Computed values

Crystal	Symmetry	System	Functional	E_vac − E_F [eV]
Co8Pt3(31-2) surface	C2/m, #12	-	DFT (r2SCAN)	5.0
LiAg3O4	Cmmm	(001) surface	DFT (r2SCAN)	4.3
YC	Fm-3m	(311) surface	DFT (r2SCAN)	2.8
Ir2ZrSi(132) surface	Cmcm, #63	-	DFT (r2SCAN)	4.3
BaMg5Au3	Cmcm	(130) surface	DFT (r2SCAN)	3.3
NbS3-HP	P21/m	(10-1) surface	r2SCAN+rVV10	5.1
NbNiSi(013) surface	Pnma, #62	non-spin-polarized	DFT (r2SCAN)	4.4
SmNi4As2(201) surface	P42/mnm, #136	non-spin-polarized	DFT (r2SCAN)	4.0
Nd2Rh2Pd4B(112) surface	P4/mmm, #123	-	DFT (r2SCAN)	4.1
ScMg2Zn(100) surface	I4/mmm, #139	-	DFT (r2SCAN)	3.7
TaW7(112) surface	P4/mmm, #123	-	DFT (r2SCAN)	4.8
filled β-Mn-type Mo3Re2C(210) surface	-	-	DFT (r2SCAN)	4.2
Sc3Mo4(001) surface	I4/mmm, #139	-	DFT-PBEsol	3.1
Sc6Al2O(311) surface	Fm-3m, #225	-	DFT (r2SCAN)	3.3
Fe5Si(10-13) surface	P-3m1, #164	-	DFT (r2SCAN)	4.0
Zr8C3O2(310) surface	C2/m, #12	-	DFT (r2SCAN)	3.1
Zr2CuSi4	Cmcm	(170) surface	DFT (r2SCAN)	4.3
Y5Ga3	P63/mcm	(10-11) surface	DFT (r2SCAN)	3.2
YRh2B2C(112) surface	I4/mmm, #139	-	DFT (r2SCAN)	4.3
LaNiIn4	Cmcm	(130) surface, no spin	r2SCAN+rVV10	4.2
LuBeGe(11-22) surface	P-6m2, #187	-	DFT (r2SCAN)	3.9
LuCo3Be2(21-30) surface	P6/mmm, #191	-	DFT (r2SCAN)	3.7
Pd8In2As(112) surface	P4/mmm, #123	-	DFT (r2SCAN)	4.7
Fe5Ir(112) surface	Cmmm, #65	-	DFT (r2SCAN)	4.0
LiCaNi2Ge2(01-12) surface	P-3m1, #164	non-spin-polarized	DFT (r2SCAN)	4.0
HfZr7(015) surface	Immm, #71	-	DFT (r2SCAN)	3.6
La4Te3S	R-3m	(01-18) surface	r2SCAN+rVV10	2.7
Y2InSn3(130) surface	Cmmm, #65	-	DFT (r2SCAN)	4.2
Hf3PtN(120) surface	Pnma, #62	-	DFT (r2SCAN)	3.7
Tc5Si3(110) surface	I4/mcm, #140	-	DFT (r2SCAN)	4.9
Sc3Ru2Au(11-20) surface	P-3m1, #164	-	DFT (r2SCAN)	4.1
CaNi2Ge2(102) surface	I4/mmm, #139	non-spin-polarized	DFT-PBEsol	3.7